Calculated properties

Formula & Space group & System & Theory & Calculated VBM–CBM gap [eV] \\
\hline
Zr2WS2Se4 & P3m1, #156 & - & HSE06 hybrid DFT & 0.00 \\
Fe2Pd3Pt2Ni & Amm2, #38 & -4.5% strain applied along the [010] axis & PBEsol+DMFT & 0.00 \\
C4Cl4S3 & P-1, #2 & - & HSE06+D3 & 3.22 \\
HfZr2Pt4Bi4 & Ama2, #40 & - & MGGAC & 0.57 \\
dry ice (CO2) & - & - & M08-SO & 11.12 \\
IF5 & Cmc21, #36 & - & CAM-B3LYP & 9.68 \\
CdMg7S6Se2 & P3m1, #156 & - & HSE06 hybrid DFT & 3.44 \\
BaMgNi5P2 & P4/mmm, #123 & +1% strain along [110], no Poisson relaxation & DFT (PBEsol) & 0.00 \\